DFT results

At the DFT (r2SCAN) level, the Co-Pt-Ni compound CoPt₂Ni₂ (Imm2) shows a near-Fermi-level density of states (DOS, window half-width ≈ 0.2 eV) of 0.929 states/eV per atom, a spin polarization near E_F of -66.76 % and a maximum site-projected spin moment of 2.081 μB.

At the WC level, a (100) film of Zr2Zn (about 8 Å thick, with Au for the outermost Zn) shows a near-Fermi-level density of states (DOS, window half-width ≈ 0.2 eV) of 1.162 states/eV per atom.

According to DFT (PBEsol), a fluorite-type LuH₂(1 1 0) slab (Fm-3m) (8.8 Å film) has a near-Fermi-level density of states (DOS, window half-width ≈ 0.2 eV) of 0.226 states/eV per atom.

According to DFT (PBE), the (1 0 0) surface plane of tantalum vanadium phosphide TaVP₂ (Imm2) (6.5 Å film) has a near-Fermi-level density of states (DOS, window half-width ≈ 0.2 eV) of 0.833 states/eV per atom.

At the DFT (PBEsol) level, the Hf-Au compound Hf₂Au (I4/mmm) shows a near-Fermi-level density of states (DOS, window half-width ≈ 0.2 eV) of 0.363 states/eV per atom and a ⟨v_F⟩ of 4.914 10⁵ m/s.

According to PW91, the cobalt hafnium zirconium silicide Co₄HfZrSi₄ (C2/m) has a near-Fermi-level density of states (DOS, window half-width ≈ 0.2 eV) of 0.552 states/eV per atom.

At the DFT (LDA) level, the titanium niobium oxide TiNbO₄ (I-4m2) shows a near-Fermi-level density of states (DOS, window half-width ≈ 0.2 eV) of 0.647 states/eV per atom, a spin polarization near E_F of 32.98 % and a maximum site-projected spin moment of 0.268 μB.

At the DFT (PBE) level, the (100) surface of TaRuO4 (Cmmm) (6.4 Å film) shows a near-Fermi-level density of states (DOS, window half-width ≈ 0.2 eV) of 0.805 states/eV per atom.